Calculated properties

| Compound | Symmetry | Case | Theory | Remark | Result |
|---|---|---|---|---|---|
| non-crystalline In-Zn oxide of metal composition In:Zn = 5:1 | - | Zn atom (bonded to 4 O at 1.97 to 2.11 Å), no defects, quench #5 | HSE06 on r2SCAN geometries | such values missed their lab check; a learned potential made the glass | QCC C_Q for Zn-67 23.9 MHz |
| SiO₂-covered Si(001) | - | O atom (bonded to 2 Si at 1.60 to 1.73 Å with an angle of 137°; 3.7 Å from the defect's centre; 0.2 Å into the amorphous SiO2 from the interface) at a regular Si-Si bond with added H (charge -1; 0.3 Å into the amorphous SiO2 from the interface) in a stack | HSE06 ΔSCF | atoms' shifts narrowly missed their lab check; one small model of the interface; the passivant doesn't stay bonded at the defect | O 1s BE shift (reference: mean peak position inside the amorphous SiO₂, defect absent) -2.30 eV |
| non-crystalline Ga-Zn oxide of metal composition Ga:Zn = 5:1 | - | Zn atom (bonded to 6 O at 1.95 to 2.39 Å), no defects, quench #5 | r2SCAN meta-GGA | such values missed their lab check; a learned potential made the glass | QCC C_Q for Zn-67 12.8 MHz; quadrupolar asymmetry 0.69 |
| a-HfO₂-coated a-InGa₃Zn₂O₈ | - | model's 11 O atoms bonded to four Hf in the amorphous HfO2 in a stack | PBEsol on HSE06 geometries | atoms' shifts narrowly missed their lab check; one small model of the interface | mean initial-state O 1s binding energy shift relative to the average in the amorphous HfO₂ interior 0.22 eV; lowest initial-state shift ΔEB of the O 1s level relative to its mean in the interior of the amorphous HfO₂ -0.18 eV; maximum O 1s binding-energy shift in the initial-state approximation, referenced to the mean in the amorphous HfO₂ interior 0.70 eV |
| zinc-blende GaAs | F-43m | Cr on Ga's site, charge 0, spin 3/2, about C3v symmetry, nucleus: As with 4 Ga at 2.45 Å, 6.14 Å from the atom with the most spin, mean of 3 alike | PBEsol on HSE06 geometries | the isotropic part lacks core polarization; in a test radical the isotropic part was over 25% off the all-electron value | ⁷⁵As isotropic hfcc 12.7 MHz; ⁷⁵As dipolar hyperfine coupling A_dip (A∥ = A_iso + 2A_dip) 0.39 MHz |
| Fe_4/NH-TiN(111) (full NH layer on the next N sites) | - | lowest-energy geometry found, no chemical reaction with the support | RPBE | the same calculation in r2SCAN+rVV10 missed its lab check; rests on an intact structure that is metastable against reacting with the surface; a cluster reacted with the surface in this method; its magnetic state differs between methods; an idealized termination | −E_form per atom of the adsorbed cluster, relative to isolated adatoms (positive = stable) 0.26 eV; formation energy per metal atom (reference: bulk metal) 1.70 eV; per-atom atomization energy of the supported cluster, to free atoms and the bare surface 2.57 eV |
| atomic O adsorbed on Ru(0001) precovered with 3.1 Me-amd per nm² | - | 1.59 nm² cell, Me-amd: N,N'-dimethylacetamidinate | rev-vdW-DF2 | - | closest O(ads)–Ru(surf) contact 2.00 angstrom |
| elementary step Mo(NH₃)P(PF₃)* → Mo(NH₃)P* + PF₃* on the Mo/N termination of β-Mo₂N(001) | - | - | harmonic transition-state theory on rev-vdW-DF2 | this method missed its lab check on barriers; only an estimate, as no saddle converged; further bonds break past the saddle | log10 of the forward rate constant in s⁻¹ at 200 °C 11.0; log10 of the forward rate constant in s⁻¹ at 300 °C 11.3; log10 of the forward rate constant in s⁻¹ at 400 °C 11.5; log10 kb (s⁻¹ per site, unit coverages) at 300 °C 12.3 |
| interstitial H near the interface of SiO2 on GaN(1-100) | - | 2.9 Å into the amorphous SiO2 from interface 2, bonded to 1 O at charge +1, bonded to 2 Ga at charge -1 | r2SCAN meta-GGA | one site in one model; its depth differs with its charge; the same calculation in HSE06 missed its lab check | spacing of the (q/q−1) and (q+1/q) charge transition levels, U_eff = ε(q/q−1) − ε(q+1/q), at q = 0 -2.60 eV |
| Ir(CH₂CHCH₂)₃(ads) → Ir(CH₂CHCH₂)₂(CH₂CCH₂)(ads) + H(ads) on Ir(211) at a H precoverage of 5.5 nm⁻² | - | lateral cell area: 1.82 nm² | RPBE//rev-vdW-DF2 | any barrier to entering the layer is left out | transition-state energy relative to the gas-phase reactant 0.18 eV |
| α-cristobalite SiO2(101) with 4.9 single silanols per nm² | - | reaction Ge-O-H* + Zr(NMe2)4 → Ge-O-Zr(NMe2)3* + HNMe2 (next cycle's ligand exchange; following O-H* + GeCl4 → O-GeCl3* + HCl and then O-GeCl3* + H2O → O-GeCl2(OH)* + HCl and then O-GeCl2(OH)* + H2O → O-GeCl(OH)2* + HCl and then O-GeCl(OH)2* + H2O → O-Ge(OH)3* + HCl; the grafted Ge is bonded to one O of the surface), 1.63 nm² cell | r2SCAN+rVV10 | - | ΔZPE_ads (pre-reaction state) -0.01 eV; ZPE contribution to ΔE_rxn (separated products relative to separated reactants) 0.03 eV |
| β-gallium oxide | C2/m, no. 12 | Ca at the Ga position complexed with Cl at the O position, charge +1, spin 1/2, on the O site with 3 Ga at a mean 1.91 Å and the Ga site with 6 O at a mean 2.00 Å, about C1 symmetry, nucleus: O with 3 Ga at 1.83 to 1.95 Å, 2.97 Å from the atom with the most spin | DD-PBE0 on HSE06 geometries | - | isotropic hyperfine interaction with the oxygen-17 nucleus -4.93 MHz; uniaxial hyperfine constant b of the oxygen-17 nucleus (A∥ = a + 2b) -4.46 MHz; CQ(¹⁷O) 4.71 MHz; integrated spin magnetization in the atom's Voronoi volume 0.023 electrons |
| amorphous In-Ga-Zn oxide (In:Ga:Zn = 3:2:1) | - | O atom (neighbours Ga at 1.93 Å (which has 5 O), Ga at 1.95 Å (5 O), In at 2.27 Å (6 O), In at 2.47 Å (6 O)), defect-free, quenched sample 7 | LAK ΔSCF on r2SCAN geometries | not checked against measurements; a learned potential made the glass | ΔEB(O 1s) with respect to the pristine-film O average 0.08 eV |
| amorphous In-Ga-Zn-O (In:Ga:Zn = 3:1:1) | - | O atom (bonded to 2 In and 2 Zn at 1.95 to 2.22 Å), no defects, quench #7 | HSE06 on r2SCAN geometries | such values missed their lab check; a learned potential made the glass; the sign means little, as η is near 1 | ¹⁷O QCC (C_Q) -2.62 MHz |
| TiAl3 | I4/mmm | Nb migration by the vacancy mechanism, starting from Nb on Al's site and a vacancy of Al, whose lowest pair has Nb moved to Ti's site | RPBE on r2SCAN geometries | the same calculation in r2SCAN missed its lab check | activation energy of diffusion at a fixed vacancy concentration 0.97 eV |
| a free-standing (100) film of 6 cation layers cut from polar orthorhombic (Pca21) HfO2 | - | polar axis c, 1×2 cell, bare, doped with 1 Nb for Hf and 1 N for O per 51 Å² cell, dopants in the outermost cation layer | PBEsol on r2SCAN+rVV10 geometries | the same calculation in r2SCAN+rVV10 missed its lab check; the doped film is only metastable; the doped film is only metastable with the dopants in the middle | E_seg (vs. film center, < 0 favorable) -0.814 eV per Nb |
| molybdenum mononitride | Pnma, no. 62 | migration of the Br interstitial, stable site: Br in place of N, N pushed out, slowest path, the [001] direction | r2SCAN + harmonic transition-state theory | not checked against measurements; the small cell strains the interstitial, raising its energy; the small cell strains the saddle, raising its energy; the barrier along one axis is at rougher settings; one hop wasn't confirmed by a DFT saddle, so a barrier may be higher; a lower path may have been missed; most of the impurity would be trapped at vacancies, so a measured diffusivity would be lower | log10 diffusivity (m²/s, T = 100 °C) -73.9; log10 diffusivity (m²/s, T = 400 °C) -44.0; log10 diffusivity (m²/s, T = 800 °C) -30.2; Arrhenius activation energy Ea of diffusion at 400 °C 4.97 eV; log₁₀[D₀/(m² s⁻¹)] at 400 °C -6.8 |
| hydrolytic cleavage of the aluminum–arsenic bond of the AlAs model compound Al(OH)₂(H₂O)-AsH₂ by H₃O⁺ in aqueous acid | - | hydrolysis reaction, 3 additional explicit waters, etchant concentration 1 mol/L | r2SCAN-D4/SMD//B3LYP-D4 | this method missed its lab check; the change with temperature is unreliable; the metal has fewer neighbors than in many solids, so may react far more easily than its film; the metal may hold too few waters; ωB97M-V's barriers on metals are below measured ones | decadic logarithm of the Eyring–Polanyi rate per bond in s⁻¹ at 80 °C with etchant at 1 mol dm⁻³ 5.9; decadic logarithm of the Eyring–Polanyi rate per bond in s⁻¹ at 160 °C with etchant at 1 mol dm⁻³ 6.2 |
| TiB2 | P6/mmm | Zn migration by the vacancy mechanism, on Ti's site, paired with a vacancy of Ti | r2SCAN meta-GGA | not checked against measurements; may not be converged with the cell's size | impurity–vacancy binding energy (positive if attractive) -0.09 eV |
| amorphous In-Zn oxide (In:Zn = 1:1) | - | O atom (bonded to 2 In and 3 Zn; 3.18 Å from the defect) at an O vacancy with one H 2.2 Å away (charge -1; as H on metal; the missing O was bonded to 2 In and 1 Zn; the metals nearest to the vacant site are In at 1.6 Å, In at 1.8 Å, Zn at 2.3 Å, In at 3.2 Å and In at 3.3 Å) | HSE06 on r2SCAN geometries | such values missed their lab check; a learned potential made the glass; the structure isn't a minimum in HSE06; it may ionize in a larger cell; metals trap two of the electrons, and in HSE06 such forms are almost never as stable as charge +1 | ¹⁷O QCC (C_Q) -1.98 MHz |
| wurtzite gallium nitride | P6₃mc, no. 186 | Al at the Ga position complexed with Be at the Ga position, charge 0, spin 1/2, about Cs symmetry, nucleus: Be with 3 N at 1.71 Å, part of the defect, 2.68 Å from the atom with the most spin | HSE06 hybrid DFT | - | net p-electron spin within the atom's projector augmented-wave sphere -0.002 electrons |
| TS for inward diffusion of Cl at Ti(0001) | - | 1.9 × 10¹⁴ Cl atoms/cm², between the preferred subsurface site in the top 2.15 Å and the preferred site 2.15–4.3 Å deep | rev-vdW-DF2 | magnetic, but relaxed without spin; a whole plane shifted sideways, so it may depend on the slab's size | largest host-lattice atomic displacement u_max 0.95 angstrom; host-lattice strain energy 2.22 eV |
| gaseous SnH3F | - | name: fluorotrihydridotin | binary-encounter-Bethe (BEB) theory on G0W0 levels//ωB97X-D3(BJ) | this method missed its lab check | total electron ionization (EI) cross-section maximum 5.83 Å² |
| SiCH3 adsorbed on Ni-terminated δ-Ni2Si(100) (axes b < a < c) precovered with 2.9 PF3 per nm² | - | 1.05 nm² cell | r2SCAN+rVV10//rev-vdW-DF2 | the same calculation in rev-vdW-DF2 missed its lab check on clean surfaces | reaction energy to form it from the gases CH₄, SiH₄ and H₂ -0.85 eV; ΔE_ads relative to the clean surface (positive = weaker adsorption) 0.03 eV |